First-principles data

Q: What does r2SCAN+D3(BJ) give for triclinic C₆H₁₄AgN₄O₁₂ [P1̄, no. 2] (under biaxial strain of +1% in the (001) plane)?
A: The energy difference ΔE with respect to the unstrained lattice is 0.234 meV per atom and the avg. in-plane stress (+ = tension) is 0.441 GPa.

Task: estimate the MACE-MPA-0 (machine-learned potential) result for orthorhombic Sn₂Si₄C₃Ge₃ [Pmm2, no. 25] (under biaxial strain of -1% in the (010) plane).
Answer: energy difference ΔE with respect to the unstrained lattice 1.743 meV per atom and avg. in-plane stress (+ = tension) -1.579 GPa

Task: estimate the r2SCAN result for orthorhombic SrPb₄Se₄S [Immm, no. 71] (under biaxial strain of -2% in the (100) plane).
Answer: energy difference ΔE with respect to the unstrained lattice 7.595 meV per atom and avg. in-plane stress (+ = tension) -2.101 GPa

Q: What does SevenNet-l3i5 (machine-learned potential) give for rhombohedral Rh₂NiAl₄ [R3̄m, no. 166] (under biaxial strain of -1.5% in the (0001) plane)?
A: The energy difference ΔE with respect to the unstrained lattice is 4.246 meV per atom and the avg. in-plane stress (+ = tension) is -3.172 GPa.

Q: What does PBEsol give for antiperovskite Ti₃InN (under biaxial strain of -1.2% in the (111) plane)?
A: The energy difference ΔE with respect to the unstrained lattice is 2.441 meV per atom and the avg. in-plane stress (+ = tension) is -2.575 GPa.

Q: What does PBEsol give for orthorhombic K₂TlPO₄ [Imm2, no. 44] (under biaxial strain of +1.5% in the (001) plane)?
A: The energy difference ΔE with respect to the unstrained lattice is 1.326 meV per atom and the avg. in-plane stress (+ = tension) is 1.027 GPa.

Q: What does BEEF-vdW give for cubic Ba₂ZnSeO₆ [Fm3̄m, no. 225] (-1.2% axial strain in the [001] direction)?
A: The energy difference ΔE with respect to the unstrained lattice is 0.206 meV per atom and the uniaxial normal stress (compression negative) is -0.428 GPa.

Task: estimate the r2SCAN+D3(BJ) result for hexagonal Xe [P6₃/mmc, no. 194] (under biaxial strain of -2.4% in the (0001) plane).
Answer: energy difference ΔE with respect to the unstrained lattice 1.856 meV per atom and avg. in-plane stress (+ = tension) -0.220 GPa

Q: What does PET-OMat-S (machine-learned potential) give for monoclinic Sc₃CoRh₂Pt₆ [C2/m, no. 12] (-3.6% (001) biaxial strain, out-of-plane dimension fixed)?
A: The energy difference ΔE with respect to the unstrained lattice is 62.44 meV per atom and the avg. in-plane stress (+ = tension) is -20.00 GPa.

Task: estimate the r2SCAN result for TiVO4 [I41md] (+1% uniaxial strain along [100]) (remark: doubtful: the reference from which the result counts may be unsound).
Answer: energy difference ΔE with respect to the unstrained lattice 0.819 meV per atom

Task: estimate the MACE-MPA-0+D3(BJ) (machine-learned potential) result for zircon-type GdVO₄ (-0.8% axial strain in the [001] direction).
Answer: energy difference ΔE with respect to the unstrained lattice 0.700 meV per atom and uniaxial normal stress (compression negative) -2.005 GPa

Task: estimate the r2SCAN+SOC result for tetragonal Hg₂PoTe [P4/mmm, no. 123] (+3% axial strain in the [110] direction) (remark: doubtful).
Answer: energy difference ΔE with respect to the unstrained lattice 4.666 meV per atom

Q: What does r2SCAN give for tetragonal Na₄TeO₅ [I4, no. 79] (under biaxial strain of +1% in the (110) plane)?
A: The energy difference ΔE with respect to the unstrained lattice is 0.876 meV per atom and the avg. in-plane stress (+ = tension) is 1.079 GPa.

Q: What does PET-OMat-S (machine-learned potential) give for tetragonal TiNi₂Ga [P4/mmm, no. 123] (under biaxial strain of +0.8% in the (001) plane)?
A: The energy difference ΔE with respect to the unstrained lattice is 0.717 meV per atom and the avg. in-plane stress (+ = tension) is 1.104 GPa.

Task: estimate the MACE-MPA-0 (machine-learned potential) result for monoclinic GaAl₄BP₆ [Cm, no. 8] (+1% axial strain in the [010] direction).
Answer: energy difference ΔE with respect to the unstrained lattice 0.671 meV per atom and uniaxial normal stress (compression negative) 1.108 GPa

Task: estimate the PET-MAD-S 1.6 (machine-learned potential) result for monoclinic TaAsP [P2/c, no. 13] (+1.6% strain along [010], no Poisson relaxation).
Answer: energy difference ΔE with respect to the unstrained lattice 2.572 meV per atom and uniaxial normal stress (compression negative) 2.956 GPa

Q: What does PET-OMAD-S (machine-learned potential) give for triclinic ordered Sr₅N₂Se₀.₅S₁.₅ [P1, no. 1] (under biaxial strain of -3% in the (010) plane)?
A: The energy difference ΔE with respect to the unstrained lattice is 14.67 meV per atom and the avg. in-plane stress (+ = tension) is -3.307 GPa.

Q: What does HSE06 give for AuRhGeS4 [Imma] (-2.25% biaxial strain in the (100) plane) (remark: doubtful: two programs disagree under PBEsol)?
A: The energy difference ΔE with respect to the unstrained lattice is 11.47 meV per atom.

Task: estimate the EAM (force field) result for full-Heusler Co₂FeAl (under biaxial strain of +2.4% in the (110) plane).
Answer: energy difference ΔE with respect to the unstrained lattice 11.80 meV per atom and avg. in-plane stress (+ = tension) 6.019 GPa

Task: estimate the PBEsol result for Ga4AlAs3Sb2 [Imm2] (+0.75% biaxial strain in the (100) plane).
Answer: energy difference ΔE with respect to the unstrained lattice 1.038 meV per atom and avg. in-plane stress (+ = tension) 0.971 GPa

Task: estimate the r2SCAN result for orthorhombic FePd₂Se₂ [Ibam, no. 72] (-0.8% axial strain in the [010] direction) (remark: doubtful).
Answer: energy difference ΔE with respect to the unstrained lattice 0.187 meV per atom and uniaxial normal stress (compression negative) -0.448 GPa

Q: What does PET-OMAD-S (machine-learned potential) give for a 2D slab of ordered GeS₁.₅Te₀.₅ (both in-plane lattice constants changed by +0.8%)?
A: The energy difference ΔE with respect to the unstrained lattice is 1.417 meV per atom and the mean in-plane stress (σxx + σyy)/2 (negative in compression) is 0.800 N/m.

Q: What does EAM (force field) give for tetragonal ordered Zr₀.₅Ti₃.₅AuAg [I4mm, no. 107] (+2.25% (001) biaxial strain, out-of-plane dimension fixed) (remark: doubtful: it relaxed to a cell whose proportions differ from the given one's by over 8%)?
A: The energy difference ΔE with respect to the unstrained lattice is 11.90 meV per atom and the avg. in-plane stress (+ = tension) is 4.376 GPa.

Q: What does PET-OMat-S (machine-learned potential) give for trigonal Co₆PtGe₄ [P3m1, no. 156] (under biaxial strain of -3% in the (0001) plane)?
A: The energy difference ΔE with respect to the unstrained lattice is 19.18 meV per atom and the avg. in-plane stress (+ = tension) is -7.763 GPa.

Q: What does SevenNet-0 (machine-learned potential) give for tetragonal MnRh₂In [P4/mmm, no. 123] (under biaxial strain of -1% in the (001) plane)?
A: The energy difference ΔE with respect to the unstrained lattice is 1.009 meV per atom and the avg. in-plane stress (+ = tension) is -0.995 GPa.

Q: What does r2SCAN-L give for rhombohedral CaAl₂As₂ [R3̄m, no. 166] (shear strain of +5.4% between the [11̄00] and [112̄0] directions)?
A: The energy difference ΔE with respect to the unstrained lattice is 10.60 meV per atom and the shear stress σs is 2.712 GPa.

Q: What does r2SCAN+D3(BJ) give for orthorhombic C₈H₁₀ [Pbca, no. 61] (under biaxial strain of -3% in the (100) plane)?
A: The energy difference ΔE with respect to the unstrained lattice is 0.679 meV per atom and the avg. in-plane stress (+ = tension) is -0.396 GPa.

Q: What does PET-OMat-S (machine-learned potential) give for monoclinic FeAuSb₄ [P2/m, no. 10] (+3% (001) biaxial strain, out-of-plane dimension fixed)?
A: The energy difference ΔE with respect to the unstrained lattice is 18.45 meV per atom and the avg. in-plane stress (+ = tension) is 3.918 GPa.

Q: What does PBEsol give for Mg4Zn4S7Se [P3m1] (+1.5% biaxial strain in the (10-10) plane)?
A: The energy difference ΔE with respect to the unstrained lattice is 3.010 meV per atom and the avg. in-plane stress (+ = tension) is 1.570 GPa.

Task: estimate the PET-OMAD-S (machine-learned potential) result for Hf4MnRh3 [P4/mmm] (+0.8% uniaxial strain along [110]).
Answer: energy difference ΔE with respect to the unstrained lattice 0.501 meV per atom and uniaxial normal stress (compression negative) 1.254 GPa

Q: What does MACE-MPA-0 (machine-learned potential) give for tetragonal Ca₂NiAu₃Ga₄ [P4̄m2, no. 115] (under biaxial strain of +3.6% in the (100) plane)?
A: The energy difference ΔE with respect to the unstrained lattice is 10.86 meV per atom and the avg. in-plane stress (+ = tension) is 2.169 GPa.

Q: What does SevenNet-0 (machine-learned potential) give for Ag3HfF7 [Cm] (+1.2% uniaxial strain along [100])?
A: The energy difference ΔE with respect to the unstrained lattice is 0.171 meV per atom and the uniaxial normal stress (compression negative) is 0.265 GPa.